Computed values

3C-SiC was studied in HSE06, where its distance from Si to C (the 4 nearest C) equals 1.88 Å and its stretching force constant between Si and C (the 4 nearest C) equals 10.5 eV/Å². An N atom (in C3H8N; bonded to 2 C, and to Al of the surface) of the adsorbed product of the step Hf(NEtMe)4 → Hf(NEtMe)3* + NEtMe* on clean α-Al2O3(0001) slab (surface concentration Γ = 0.73 nm⁻²) was studied in PBEsol ΔSCF on r2SCAN+rVV10 geometries (remark: not checked against measurements; the product may have lower forms), where its core-level N 1s binding-energy shift (relative to N bonded to 2 C and Hf in gaseous Hf(NEtMe)4) equals -1.32 eV. The carbon-platinum pair (C(i)–Pt(Si)) in diamond cubic Si in Fd-3m (charge -1, spin 1/2, about Cs symmetry, nucleus: Si with 4 Si at 2.34 to 2.36 Å, 5.27 Å from the atom with the most spin, mean of 2 alike) was studied in HSE06 (remark: the isotropic part lacks core polarization), where its principal ²⁹Si hyperfine value (smallest in size) equals -11.8 MHz, its principal ²⁹Si hyperfine value (middle in size) equals -12.1 MHz and its principal ²⁹Si hyperfine value (largest in size) equals -16.2 MHz. the gas-phase addition reaction of WOF4 with H2 giving WH(OH)F4 was studied in transition-state theory with Eckart tunneling on r2SCAN-D4//ωB97X-D3(BJ) (remark: not checked against measurements; may be far slower at low pressure), where its log10 of the rate constant in cm³ molecule⁻¹ s⁻¹ (100 °C, high-pressure limit) equals -36.6, its log10 of the rate constant in cm³ molecule⁻¹ s⁻¹ (200 °C, high-pressure limit) equals -31.5, its log10 of the rate constant in cm³ molecule⁻¹ s⁻¹ (300 °C, high-pressure limit) equals -28.1 and its log10 of the rate constant in cm³ molecule⁻¹ s⁻¹ (400 °C, high-pressure limit) equals -25.6. Molybdenum incorporated on the titanium sublattice (Mo(Ti)) in Ti2N in P42/mnm was studied in RPBE on r2SCAN geometries (remark: not checked against measurements), where its solution energy (against bulk Mo and bulk Ti) equals 1.24 eV. alpha-Ta was studied in r2SCAN, where its lattice constant a equals 3.3048 Å. In the lab, it shows a = 3.31 Å (bcc). Within BEEF-vdW on rescaled rev-vdW-DF2 geometries, the W_Rh substitutional defect 0.5 Å beneath the Si-terminated MnP-type RhSi(011) surface (b < a < c setting) (remark: the same calculation in rev-vdW-DF2 missed its lab check on pure metals) is found to have a substitution energy (W taken from solid W, Rh returned to solid Rh) of 2.85 eV and a segregation energy (from the like site 3.3 Å deep, negative if this site is favored) of 0.48 eV. Within r2SCAN with HSE06 band edges, sodium incorporated on the zirconium sublattice (Na(Zr)) in HfZrO4 in P21 (atomically ordered alloy, each species in equilibrium with its pure elemental phase) (remark: not checked against measurements) is found to have a formation energy with Fermi level in mid gap of 6.91 eV and a most stable charge with Fermi level in mid gap of -3 e.